{"formula": "TaWN₂", "sg": "Pmm2, orthorhombic", "case": "+1% biaxial strain in the (010) plane", "xc": "r²SCAN", "lowest optical phonon frequency at Γ (imaginary shown as negative) [cm^-1]": 131.6}
{"formula": "Sn₃S₂Te", "sg": "P3̄m1, trigonal", "xc": "r²SCAN", "lowest optical phonon frequency at Γ (imaginary shown as negative) [cm^-1]": -80.50}
{"formula": "PbBr₂", "sg": "P6₃mc, hexagonal", "xc": "rev-vdW-DF2", "lowest optical phonon frequency at Γ (imaginary shown as negative) [cm^-1]": 20.33}
{"formula": "Si₃H", "sg": "P3̄m1, trigonal", "case": "+2% biaxial strain in the (0001) plane", "xc": "rev-vdW-DF2", "lowest optical phonon frequency at Γ (imaginary shown as negative) [cm^-1]": 76.75}
{"formula": "NbTiSi₄", "sg": "F222, orthorhombic", "xc": "PET-OMat-S (machine-learned potential)", "lowest optical phonon frequency at Γ (imaginary shown as negative) [cm^-1]": 192.2}
{"formula": "HfTiC₂", "sg": "Pmmn, orthorhombic", "xc": "PET-OMAD-S (machine-learned potential)", "lowest optical phonon frequency at Γ (imaginary shown as negative) [cm^-1]": 141.9}
{"formula": "PbO", "case": "2D form, on the lattice of SnO", "xc": "r²SCAN", "lowest optical phonon frequency at Γ (imaginary shown as negative) [cm^-1]": 64.65}
{"formula": "Ga₄AlAs₅", "sg": "R3m, rhombohedral", "xc": "PET-OMAD-S (machine-learned potential)", "lowest optical phonon frequency at Γ (imaginary shown as negative) [cm^-1]": 41.14}
{"formula": "K2NiF4-type Ba₂PbO₄", "case": "at 10 GPa", "xc": "PET-OMat-S (machine-learned potential)", "lowest optical phonon frequency at Γ (imaginary shown as negative) [cm^-1]": 89.71}
{"formula": "half-Heusler MnNiSb", "sg": "F-43m", "xc": "SevenNet-l3i5 (machine-learned potential)", "lowest optical phonon frequency at Γ (imaginary shown as negative) [cm^-1]": 161.0}
{"formula": "WNiCuAl", "sg": "P4mm, tetragonal", "xc": "PBE", "lowest optical phonon frequency at Γ (imaginary shown as negative) [cm^-1]": 131.6}
{"formula": "fluorite-type LuH2", "sg": "Fm-3m", "case": "-0.5% biaxial strain in the (111) plane", "xc": "PBE", "lowest optical phonon frequency at Γ (imaginary shown as negative) [cm^-1]": 948.9}
{"formula": "L10 PtZn", "case": "-1% biaxial strain in the (001) plane", "xc": "PET-OMat-S (machine-learned potential)", "lowest optical phonon frequency at Γ (imaginary shown as negative) [cm^-1]": 148.4}
{"formula": "NiTaNbMo₃", "sg": "Cmm2, orthorhombic", "xc": "PET-OMat-S (machine-learned potential)", "lowest optical phonon frequency at Γ (imaginary shown as negative) [cm^-1]": 58.85}
{"formula": "CaCrO₄", "sg": "I4₁/amd, tetragonal", "case": "+1.5% biaxial strain in the (001) plane", "xc": "PBE", "lowest optical phonon frequency at Γ (imaginary shown as negative) [cm^-1]": 85.20, "average electronic part of the relative permittivity": 3.488, "directionally averaged long-wavelength refractive index": 1.867, "birefringence (ne − no)": 0.124}
{"formula": "Mg₄ReGa", "sg": "F4̄3m, cubic", "xc": "MACE-MPA-0 (machine-learned potential)", "lowest optical phonon frequency at Γ (imaginary shown as negative) [cm^-1]": -144.2}
{"formula": "WTiO₄", "sg": "Cmmm, orthorhombic", "xc": "PBEsol", "lowest optical phonon frequency at Γ (imaginary shown as negative) [cm^-1]": 141.0}
{"formula": "TiS", "sg": "P63/mmc", "case": "+2.25% biaxial strain in the (0001) plane, other dimensions held", "xc": "PBE", "lowest optical phonon frequency at Γ (imaginary shown as negative) [cm^-1]": 224.7}
{"formula": "InGaAlAs3", "sg": "Cm", "xc": "PET-MAD-S 1.6 (machine-learned potential)", "lowest optical phonon frequency at Γ (imaginary shown as negative) [cm^-1]": 66.27}
{"formula": "MoRu", "sg": "P-6m2", "case": "at 7.5 GPa", "xc": "r²SCAN", "lowest optical phonon frequency at Γ (imaginary shown as negative) [cm^-1]": 132.5}
{"formula": "Sc₃InGa₂N₆", "sg": "Cm, monoclinic", "xc": "MACE-MPA-0 (machine-learned potential)", "lowest optical phonon frequency at Γ (imaginary shown as negative) [cm^-1]": 90.85}
{"formula": "2H beta-GaSe", "xc": "PET-OMAD-S+D3(BJ) (machine-learned potential)", "lowest optical phonon frequency at Γ (imaginary shown as negative) [cm^-1]": 23.33}
{"formula": "ZrSi₂N₄", "sg": "R3m, rhombohedral", "case": "on the lattice of GeSi2N4", "xc": "PBEsol", "lowest optical phonon frequency at Γ (imaginary shown as negative) [cm^-1]": 121.7, "average electronic part of the relative permittivity": 7.472}
{"formula": "ZrVTi₂Si₄", "sg": "Cmmm, orthorhombic", "xc": "PET-OMat-S (machine-learned potential)", "lowest optical phonon frequency at Γ (imaginary shown as negative) [cm^-1]": 103.0}